{"compound": "Mg₃SSe₂", "space_group": "P3m1", "method": "PET-OMAD-S (machine-learned potential)", "lowest ω_opt(Γ) (< 0 if imaginary) [cm^-1]": 28.59}
{"compound": "strontium nickel palladium silicide (SrNiPdSi)", "space_group": "R3m", "method": "SevenNet-l3i5 (machine-learned potential)", "lowest ω_opt(Γ) (< 0 if imaginary) [cm^-1]": 76.07}
{"compound": "Ni-In-Ag compound NiIn₄Ag", "space_group": "P4/mmm", "method": "MACE-MPA-0 (machine-learned potential)", "lowest ω_opt(Γ) (< 0 if imaginary) [cm^-1]": -27.65}
{"compound": "lanthanum platinum antimonide (La₂PtSb₂)", "space_group": "P6₃/mmc", "method": "SevenNet-l3i5 (machine-learned potential)", "lowest ω_opt(Γ) (< 0 if imaginary) [cm^-1]": -41.89}
{"compound": "C2H3AuClN", "space_group": "P21/m", "system": "at 0.5 GPa", "method": "HSE06+D3(BJ)", "lowest ω_opt(Γ) (< 0 if imaginary) [cm^-1]": 26.17}
{"compound": "beryllium cadmium telluride (BeCd₄Te₅)", "space_group": "I-4", "method": "GGA-PBEsol", "lowest ω_opt(Γ) (< 0 if imaginary) [cm^-1]": 43.70}
{"compound": "C₄H₅BrN₂O", "space_group": "P-1", "system": "at a pressure of 1 GPa", "method": "rVV10", "lowest ω_opt(Γ) (< 0 if imaginary) [cm^-1]": 40.52}
{"compound": "Mg2SeTe", "space_group": "P-4m2", "method": "GGA-PBEsol", "lowest ω_opt(Γ) (< 0 if imaginary) [cm^-1]": 63.01, "mean electronic dielectric constant ε∞": 5.238, "orientationally averaged refractive index in the long-wavelength limit": 2.289}
{"compound": "CdSbTe₂Cl", "space_group": "C2/m", "method": "HSE12", "lowest ω_opt(Γ) (< 0 if imaginary) [cm^-1]": 27.82}
{"compound": "V-W-Ir compound VWIr₁₀", "space_group": "Imm2", "method": "PET-OMat-S (machine-learned potential)", "lowest ω_opt(Γ) (< 0 if imaginary) [cm^-1]": 106.8}
{"compound": "Hf-Zr-Pt-Pd compound HfZrPt₂Pd₄", "space_group": "P4/mmm", "method": "GGA-PBEsol", "lowest ω_opt(Γ) (< 0 if imaginary) [cm^-1]": 99.67}
{"compound": "Nb-V-Pb compound NbV₂Pb₆", "space_group": "C222", "method": "PET-OMat-S (machine-learned potential)", "lowest ω_opt(Γ) (< 0 if imaginary) [cm^-1]": 16.50}
{"compound": "lithium scandium lead oxide (LiScPb₂O₆)", "space_group": "R3", "method": "MACE-MPA-0 (machine-learned potential)", "lowest ω_opt(Γ) (< 0 if imaginary) [cm^-1]": 107.0}
{"compound": "Co-Pt-Pd-Ni compound CoPtPdNi", "space_group": "P2/m", "method": "EAM (force field)", "lowest ω_opt(Γ) (< 0 if imaginary) [cm^-1]": 77.73}
{"compound": "Ti-Pt-Al compound TiPt₂Al", "space_group": "P4/mmm", "system": "-3% (001) biaxial strain", "method": "vdW-DF3-opt2", "lowest ω_opt(Γ) (< 0 if imaginary) [cm^-1]": 76.10}
{"compound": "cesium lanthanum sulfide (CsLaS₂)", "space_group": "P6₃/mmc", "method": "MACE-MPA-0 (machine-learned potential)", "lowest ω_opt(Γ) (< 0 if imaginary) [cm^-1]": 34.52}
{"compound": "Fe-Rh-Pt compound Fe₂Rh₃Pt₂", "space_group": "C2/m", "method": "PET-OMat-S (machine-learned potential)", "remark": "not the ground state", "lowest ω_opt(Γ) (< 0 if imaginary) [cm^-1]": 96.83}
{"compound": "K3BrI2", "space_group": "Imm2", "method": "GGA-PBEsol", "lowest ω_opt(Γ) (< 0 if imaginary) [cm^-1]": 17.95, "mean electronic dielectric constant ε∞": 2.210, "orientationally averaged refractive index in the long-wavelength limit": 1.487}
{"compound": "Ir-Hg-Tl compound Ir₄HgTl₃", "space_group": "P4/mmm", "method": "MACE-MPA-0 (machine-learned potential)", "lowest ω_opt(Γ) (< 0 if imaginary) [cm^-1]": 57.76}
{"compound": "CaZnCdSeO₆", "space_group": "R3", "method": "GGA-PBEsol", "lowest ω_opt(Γ) (< 0 if imaginary) [cm^-1]": 72.00, "optical reflectance for 589 nm light [%]": 16.33, "index of refraction at 589 nm": 2.356, "optical extinction coefficient at a wavelength of 589 nm": 0.016, "index of refraction at 193 nm": 2.326, "optical extinction coefficient at a wavelength of 193 nm": 0.653}
{"compound": "tantalum tungsten silicide (Ta₆WSi)", "space_group": "Pm-3", "method": "HSE", "lowest ω_opt(Γ) (< 0 if imaginary) [cm^-1]": 93.51}
{"compound": "GeP₂O₆F₂", "space_group": "P-3", "method": "SevenNet-0+D3(BJ) (machine-learned potential)", "lowest ω_opt(Γ) (< 0 if imaginary) [cm^-1]": 128.5}
{"compound": "YRu₂GeSi", "space_group": "I4mm", "method": "SevenNet-0 (machine-learned potential)", "lowest ω_opt(Γ) (< 0 if imaginary) [cm^-1]": 86.55}
{"compound": "MgCd₇S₅Se₃", "space_group": "P3m1", "method": "SevenNet-0 (machine-learned potential)", "lowest ω_opt(Γ) (< 0 if imaginary) [cm^-1]": 18.14}
{"compound": "Pb₄S₂SeTe", "space_group": "P3m1", "method": "GGA-PBEsol", "lowest ω_opt(Γ) (< 0 if imaginary) [cm^-1]": 23.93}
{"compound": "Mn-Os-Co-Pd compound MnOs₄Co₂Pd", "space_group": "I4/mmm", "method": "r²SCAN", "remark": "doubtful: it relaxed to a cell whose proportions differ from the given one's by over 8%", "lowest ω_opt(Γ) (< 0 if imaginary) [cm^-1]": -119.4}
{"compound": "Ca₄Ir₂Pt₂AlGa", "space_group": "C2", "method": "MACE-MPA-0 (machine-learned potential)", "lowest ω_opt(Γ) (< 0 if imaginary) [cm^-1]": 59.09}
{"compound": "thallium nickel indium fluoride (TlNiInF₆)", "space_group": "P312", "method": "GGA-PBEsol", "lowest ω_opt(Γ) (< 0 if imaginary) [cm^-1]": 52.71}
{"compound": "U2CoPtGa", "space_group": "Pmc21", "method": "PET-OMat-S (machine-learned potential)", "lowest ω_opt(Γ) (< 0 if imaginary) [cm^-1]": 58.62}
{"compound": "HfV₄C₄P", "space_group": "I4/mmm", "method": "MACE-MPA-0 (machine-learned potential)", "lowest ω_opt(Γ) (< 0 if imaginary) [cm^-1]": -74.45}
{"compound": "Mg₂La₂Sb₂N", "space_group": "I4/mmm", "method": "MACE-MPA-0 (machine-learned potential)", "lowest ω_opt(Γ) (< 0 if imaginary) [cm^-1]": 72.23}
{"compound": "C₇H₇BrO₄", "space_group": "P-1", "method": "SevenNet-0+D3(BJ) (machine-learned potential)", "lowest ω_opt(Γ) (< 0 if imaginary) [cm^-1]": 24.50}